Calculated properties

| compound | case | theory | remark | ¹⁷O quadrupole coupling C_Q (eQV_zz/h) [MHz] |
|---|---|---|---|---|
| a-InGaZnO4 (cooling rate 3 K/ps) | O atom (bonded to 1 In, 1 Ga and 1 Zn; 3.10 Å from the defect) at an O vacancy (charge 0; the missing O was bonded to 1 In, 1 Ga and 2 Zn; nearest metals Ga at 1.5 Å, Zn at 1.5 Å, In at 2.2 Å, Zn at 2.5 Å and Zn at 3.6 Å) | HSE06 on r2SCAN geometries | such values missed their lab check; a learned potential made the glass | 4.65 |